Calculated properties

formula	symmetry	case	theory	remark	result
hydroxylated bixbyite In2O3(111) with 3.4 bridging OH per nm²	-	etch step *In + *OH + HF(g) + HF(g) → *In-F + HF(g) + H2O(g) (HF turning OH into H2O, with a second HF as the proton's relay), 1.78 nm² cell	HSE06-D3(BJ)//r2SCAN+rVV10	not checked against measurements	ΔE_ads of the co-adsorbed reactant pair (negative if favorable) -1.08 eV; energy of the separated products relative to the separated reactants -0.38 eV; energy change on forming the adsorbed products from the separated reactants -2.26 eV
bare monoclinic HfO2(-111)	-	etch step *HfBr + HBr(g) → *HfBr-Br + H (on 1 O), where Br is shared with Hf (HBr splitting its H-Br bond; once the site has reacted with 1 HBr), 1.31 nm² cell	r2SCAN+rVV10	not checked against measurements; the saddle may be that of another motion	E_act relative to an intermediate state 0.36 eV; transition state energy with respect to the separated reactants -0.42 eV
ZnInGaO4	R3m	point defect Li_i, ordered model, charge +1, no free-carrier scattering, 1e20 defects/cm³	PBEsol (partly with r2SCAN force constants) + T-matrix and Boltzmann transport	the same calculation in r2SCAN missed its lab check on dopants that give free carriers; the defect's scattering is probably a little low; the real, disordered material conducts heat much less well	average phonon-defect scattering rate at 0.5 THz due to force-constant changes only 0.016 ns⁻¹; average phonon-defect scattering rate at 1 THz due to force-constant changes only 0.26 ns⁻¹; average phonon-defect scattering rate at 1.5 THz due to force-constant changes only 1.7 ns⁻¹
Au(111) surface, no adsorbates or surface termination groups	-	reaction TiCl4 → TiCl3* + Cl* (dissociative adsorption), 1.16 nm² cell	r2SCAN+rVV10	-	R(Ti-Cl) in the transition-state geometry, bond broken 3.25 Å; lower bound on ν_imag at the transition state 81 cm⁻¹
amorphous In-Ga-O with In:Ga = 1:5	-	H atom (of a hydroxyl; nearest O at 0.970 and 2.09 Å; its O has Ga at 1.96 Å (which has 5 O), Ga at 2.20 Å (6 O), In at 2.34 Å (4 O)) at interstitial H (charge -1; as a hydroxyl; nearest metals Ga at 2.3 Å, Ga at 2.7 Å, Ga at 2.7 Å, Ga at 2.7 Å and In at 2.8 Å)	HSE06 on r2SCAN geometries	such values missed their lab check, which had only other elements; a learned potential made the glass; metals trap two of the electrons, and in HSE06 such forms are almost never as stable as charge +1; includes a lasting rearrangement of the glass	²H NMR quadrupolar coupling parameter C_Q 0.284 MHz; EFG asymmetry parameter η 0.07
cleavage of the Zr–O bond by HF in water for the Zr(OH)3-OZr(OH)3 cluster model of ZrO2	-	6 further explicit waters, etchant at 1 mol/L, a second alternative to the lowest path found, a path on which the metal first binds the new group	r2SCAN-D4/SMD//B3LYP-D4	this method missed its lab check; the metal has fewer neighbors than in many solids, so may react far more easily than its film; the metal may hold too few waters; ωB97M-V's barriers on metals are below measured ones; forms with a further bridge, which can be much lower, were left out	maximum Gibbs energy rise from the reactants or any minimum to a later transition state at 25 °C 48.0 kJ mol⁻¹
MgO	-	point defect S_O, charge +3, spin 1/2, about C1 symmetry, nucleus: S with 1 O at 1.69 Å and 6 Mg at 2.20 to 2.74 Å, part of the defect and with the most spin	r2SCAN on HSE06 geometries	this charge is never the stable one; the isotropic part lacks core polarization	A_iso(³³S) 41.7 MHz; uniaxial hyperfine constant (A∥ − a)/2 of sulfur-33 42.4 MHz
dissociation of adsorbed CH3CH2CH3 into CH3CH2CH2* and H* on Al-terminated NiAl(100)	-	-	rev-vdW-DF2	-	stretched C-H bond length in the TS geometry (bond breaking) 1.48 Å; magnitude of the TS imaginary frequency with the slab atoms held fixed 1282 cm⁻¹; net adsorbate charge at the transition state from Bader analysis -0.75 e; ZPE correction to Ea,fwd -0.17 eV
Ta3N5 (amorphous)	-	reaction Ta-N + NH3 → Ta-NH2 + H-N of one molecule with one Ta-N bond, at one 1.97 Å bond picked for a low transition state, with the attacked Ta bonded to 5 N, and the leaving N to 3 Ta at angles of 100° and 135° to the bond	PBE0-D3(BJ) on r2SCAN+rVV10 geometries	the same calculation in r2SCAN+rVV10 missed its lab check on reaction energies; a learned potential made the glass; other bonds change too; the search is unsure in glasses with a metal; the attacked bond doesn't fully break	E(product) − E(empty glass) − E(free molecule) -0.47 eV
monoclinic Ga2O3	-	(Zr_Ga + O_i) complex, in its lowest form at each charge	DD-r2SCAN	not checked against measurements	P_min (q = -1, EF at VBM), lowest principal value of the elastic dipole tensor Pij (P > 0 for expansion) 18.7 eV; intermediate principal value of the force dipole tensor (elastic dipole, positive for dilation of the crystal) in the -1 charge state, EF at the valence band top 24.8 eV; highest principal component of the elastic dipole tensor, P_max (charge state -1, Fermi level at the valence band maximum, positive for expansion of the host) 26.4 eV
a-In–Ga–Zn–O with cation ratio In:Ga:Zn = 2:1:3	-	O atom (bonded to 3 In and 1 Zn; 2.83 Å from the defect) at an O vacancy (charge +2; the missing O was bonded to 1 In and 3 Zn; nearest metals Zn at 1.9 Å, Zn at 2.1 Å, In at 2.5 Å, Zn at 2.6 Å and Zn at 3.1 Å)	HSE06 on r2SCAN geometries	such values missed their lab check; a learned potential made the glass	electric quadrupole coupling constant C_Q of the O-17 nucleus 1.91 MHz
amorphous In-Ga-Zn oxide (In:Ga:Zn = 1:3:2)	-	In atom (neighbours O at 2.04, 2.15, 2.18, 2.20, 2.24 and 2.36 Å; nearest metal Ga at 2.92 Å; 3.67 Å from the defect) at an O vacancy (charge +1; the missing O was bonded to 3 Ga; nearest metals Ga at 2.1 Å, Ga at 2.5 Å, Ga at 2.6 Å, Zn at 2.7 Å and Ga at 3.5 Å)	DFT-r2SCAN	a learned potential made the glass; this form is never the stable one in HSE06	s-channel spin population in the atom's projector augmented-wave sphere 0.002 electrons; α minus β p-electron population in the atom's PAW sphere 0.002 electrons; d-orbital spin population in the atom's PAW sphere 0.001 electrons
protolytic ligand substitution of RuCl4(g) with HN(CH3)2(g) that produces Ru(N(CH3)2)Cl3(g) and releases HCl(g)	-	-	ωB97M-V//ωB97X-D3(BJ)	this method missed its lab check on activation energies; a ground state's spin is unsure	enthalpy of the singlet transition state relative to the separated reactants at 298 K 8.5 kJ mol⁻¹
first transition state in the aqueous oxidation of the Si-Si bond of SiH(OH)-SiH2 in the ring SiH(OH)(SiH2)5 (a cluster model of amorphous silicon) by HO2⁻	-	3 further explicit waters, etchant at 1 mol/L, multistep oxidation; at this point: Si-O forms	B3LYP-D4/C-PCM	-	length of the Si–Si bond to the leaving group 2.348 Å; imaginary-mode frequency νi (magnitude) 63 cm⁻¹; bond-forming Si–O distance 2.491 Å; ∠(incoming group···central atom–leaving group) 79 degrees
Ba-doped tetragonal (P42/nmc) Hf0.5Zr0.5O2 with Ba on 6.25% of cation sites and compensating vacancies on 3.12% of O sites	-	clamped to the polar phase's (001) plane at 0% biaxial strain, in its own lowest orientation, one quasi-random Hf15Zr15Ba2O62 cell	DFT-PBEsol	the same calculation in r2SCAN+rVV10 missed its lab check; the tetragonal cell is distorted, and is tetragonal only on average	average clamped static dielectric constant 28.5; static relative permittivity perpendicular to the film plane, strain held fixed, 4-fold axis lying in the plane 32.1; smallest principal value of εr^S (static) 24.6; intermediate principal static κ at fixed strain 28.9; maximum principal static dielectric constant, strain-clamped 32.1
rock salt PbSe	Fm-3m	point defect Cl_i	DD-RSH-CAM	a lower state may be missing; this method missed its lab check	q_min (lowest stable charge state) -1 e
amorphous In-Ga-Zn oxide (In:Ga:Zn = 1:4:1)	-	Ga atom (neighbours O at 1.81, 1.85 and 1.86 Å; H at 1.62 Å; nearest metal Ga at 2.95 Å; 1.62 Å from the defect) at an O vacancy holding two H (charge 0; as two H on metals; the missing O was bonded to 3 Ga and 1 Zn; nearest metals Ga at 1.7 Å, Ga at 2.0 Å, Ga at 2.4 Å, Zn at 2.7 Å and Ga at 3.5 Å)	LAK ΔSCF on r2SCAN geometries	not checked against measurements; a learned potential made the glass	Ga 2p XPS binding energy shift vs. the mean over Ga atoms in the defect-free film -0.05 eV
a-SiO2 terminated by OSi(CH3)3 (2.1 nm⁻²) and OH (2.1 nm⁻²)	-	O atom (in O2; bonded to O, and to Si of the surface) of reacted O2 (turned into CH3O2 (with CH3 from the slab, on Si)), coverage 0.69 per nm²	r2SCAN ΔSCF on r2SCAN+rVV10 geometries	not checked against measurements; one small patch, and a learned potential made the glass; the surface is metastable, as it has a lower form; other products may be lower	O 1s CLS relative to O coordinated to 2 H in an isolated H2O molecule -2.26 eV; O 1s XPS shift due to initial-state effects, relative to O with 2 bonded H neighbors in H2O vapor 0.64 eV; final-state relaxation contribution to the O 1s chemical shift from oxygen bonded to 2 hydrogen atoms in the free H2O molecule -2.90 eV
reaction HCOOH* + O* → HCOO* + OH* on Ru(10-15) precovered with 8.9 O per nm²	-	1.35 nm² cell	rev-vdW-DF2	not checked against measurements; the layer rearranges into a higher form than its reference, and a lower one may exist; the search may have missed a lower arrangement of the layer	ΔE_rxn (species adsorbed separately) -0.85 eV
Ge at a Σ = 5 (001) twist boundary in fcc Rh	-	one solute atom per 0.72 nm²	RPBE	the same calculation in r2SCAN missed its lab check	E_seg at the most favorable segregation site, relative to a substitutional site in bulk Rh (negative if bound) -0.52 eV
additional silver atom in the amorphous Al3O3N matrix	-	charge 0, mean over cells	DD-PBE0 on r2SCAN geometries	not checked against measurements; a learned potential made the glass	barrier for 10 Å migration out of its deepest site 2.33 eV
hexagonal La2O3	P-3m1	Zr on La's site next to interstitial H, charge 0, C1 but nearly Cs symmetry	DFT-r2SCAN	the structure may be metastable in r2SCAN	H–La separation averaged over 2 neighbours of the defect's hydrogen atom (70-site supercell, single-k-point sampling) 2.479 Å; total spin moment m_spin 0 Bohr magnetons
zircon (ZrSiO4)	-	(Y_Zr + V_O) complex, charge 0, spin 1/2, about Cs symmetry, nucleus: O with 1 Si at 1.62 Å, 1 Zr at 2.12 Å and 1 Y at 2.34 Å, 3.53 Å from the atom with the most spin, mean of 2 alike	r2SCAN on HSE06 geometries	this charge is never the stable one; in a test radical the isotropic part was over 25% off the all-electron value	¹⁷O isotropic hyperfine coupling constant -4.79 MHz; ¹⁷O anisotropic hfi parameter (A∥ − a)/2 -2.03 MHz
rutile TiO2	-	(F_O + F_O) complex, charge 0, spin 1, about C2 symmetry, nucleus: Ti with 6 O at 1.87 to 2.03 Å, 2.87 Å from the atom with the most spin, mean of 2 alike	r2SCAN on HSE06 geometries	hardly checked against measurements for such a metal; the orbital term is left out, and may be large; in a test radical the isotropic part was over 25% off the all-electron value	dipolar hyperfine constant T for ⁴⁷Ti (A∥ = a_iso + 2T) -0.76 MHz
cubic BAs	F-43m	Ni migration by the interstitial mechanism, path: the lowest for long-range travel, charge 0	DFT-PBEsol	not checked against measurements	one third of the trace of the saddle's elastic dipole less the ground state's orientation average (positive if expansive) 0.60 eV
H interstitial defect in a-In-Ga-Sn-Zn-O (In:Ga:Sn:Zn = 2:1:1:2 at.)	-	17 sampled sites that can trap electrons, Fermi level at the conduction band minimum	HSE06 (relaxed in HSE06)	a learned potential made the glass; not checked against measurements	sites stable in the +1 charge state, as a share of all sites 100 %
the gas-phase dissociative ionization e⁻ + BMe2(SiMe3) → BMe(SiMe3)⁺ + CH3 + 2 e⁻	-	-	CCSD(T)//ωB97X-D3(BJ)	not checked against measurements	thermodynamic threshold (T = 0 K) 10.20 eV
α-Al2O3	R-3c	(La_Al + Y_Al) complex, charge +2, spin 1, about C1 symmetry, nucleus: O with 3 Al at 1.86 to 1.92 Å, 1 O at 2.11 Å and 1 La at 2.24 Å, 2.11 Å from the atom with the most spin	DFT-HSE06	-	net p-electron spin within the atom's projector augmented-wave sphere 0.279 electrons
aqueous cleavage of the Ge-O bond in Ge(GeH3)3-OGeH3 (cluster model of germanium's native oxide) by HF	-	3 further explicit waters, etchant at 1 mol/L, associative path	ωB97M-V/SMD//B3LYP-D4	this method missed its lab check	G_rel of the reactant complex (RC) at 25 °C, with the infinitely separated reactants set to zero 13.9 kJ mol⁻¹; Gibbs free energy of the intermediate (adduct) relative to the separated reactants at 25 °C 11.0 kJ mol⁻¹; relative free energy of the product complex (PC) at 25 °C, with the sum of the isolated reactants set to zero 9.0 kJ mol⁻¹
the reaction acac* → CH3C(CH)O* + CH3CO* on RuAl(110)	-	acac: acetylacetonate	non-spin-polarized r2SCAN+rVV10//rev-vdW-DF2	the same calculation in rev-vdW-DF2 missed its lab check; these minima needn't be the lowest	forward reaction barrier relative to the local minimum directly before the TS 0.435 eV; reverse Ea from the product-side minimum next to the TS 1.157 eV
Al2SiO5 (amorphous)	-	reaction Si-O + HCl → Si-Cl + H-O of one molecule with one Si-O bond, at one 1.61 Å bond picked for a low product, with the attacked Si bonded to 4 O, and the leaving O to 1 Si and 1 Al at an angle of 113° to the bond	r2SCAN on r2SCAN+rVV10 geometries	the same calculation in r2SCAN+rVV10 missed its lab check on reaction energies; a learned potential made the glass; other bonds change too; the search is unsure in glasses with a metal; the molecule splits at another bond first	E(product) − E(empty glass) − E(free molecule) 0.33 eV
CoCl2 + SiHCl3 → Co(SiCl3)Cl + HCl (silylation, gas phase)	-	-	transition-state theory with Eckart tunneling on r2SCAN-D4//ωB97X-D3(BJ)	not checked against measurements	log₁₀[k∞(100 °C)/(cm³ molec⁻¹ s⁻¹)] -28.9; log₁₀[k∞(200 °C)/(cm³ molec⁻¹ s⁻¹)] -24.8; log₁₀[k∞(300 °C)/(cm³ molec⁻¹ s⁻¹)] -22.4; log₁₀[k∞(400 °C)/(cm³ molec⁻¹ s⁻¹)] -20.8